Simulation summary

At the Boltzmann equation in r²SCAN level, Lu2O7Ru2 [Fd-3m] shows a ratio of coherence conductivity κc to total lattice thermal conductivity κL at room temperature (BTE with the r2SCAN functional) of 14.68 % and a mean relative spectral width of the phonon modes at room temperature from Boltzmann transport theory at the r²SCAN level of 3.95 %.
According to Boltzmann equation in r²SCAN+rVV10, La3GaTe6 [Cmc21] has a ratio of coherence conductivity κc to total lattice thermal conductivity κL at room temperature (BTE with the r2SCAN functional) of 7.65 %, a κL anisotropy (max/min) at room temperature from the r²SCAN phonon BTE of 1.21, a lowest principal lattice thermal conductivity at room temperature from the phonon Boltzmann equation with r2SCAN force constants of 1.34 W/m-K, a mean relative spectral width of the phonon modes at room temperature from Boltzmann transport theory at the r²SCAN level of 1.37 % and an average κL at room temperature (BTE, r2SCAN) of 1.47 W/m-K.
At the Boltzmann equation in r²SCAN level, TiSi2O6 [C2/c] shows a ratio of coherence conductivity κc to total lattice thermal conductivity κL at room temperature (BTE with the r2SCAN functional) of 4.41 %, a κL anisotropy (max/min) at room temperature from the r²SCAN phonon BTE of 1.62, a lowest principal lattice thermal conductivity at room temperature from the phonon Boltzmann equation with r2SCAN force constants of 8.50 W/m-K, a mean relative spectral width of the phonon modes at room temperature from Boltzmann transport theory at the r²SCAN level of 1.21 % and a κl,avg at room temperature (r²SCAN) of 10.35 W/m-K.
At the Boltzmann equation in r²SCAN+rVV10 level, ordered In0.5Al0.5Sb [P-4m2] shows a ratio of coherence conductivity κc to total lattice thermal conductivity κL at room temperature (BTE with the r2SCAN functional) of 0.28 %, a κ_lat anisotropy (most conductive over least conductive direction) at room temperature in r2SCAN with a dispersion correction of 1.26, a lattice thermal conductivity along the least conductive direction at room temperature (dispersion-corrected r2SCAN) of 13.75 W/m-K, a mean fractional phonon linewidth ⟨Γ/ω⟩ at room temperature from vdW-corrected r²SCAN of 0.6 % and an average κL at room temperature (BTE, r2SCAN) of 16.18 W/m-K.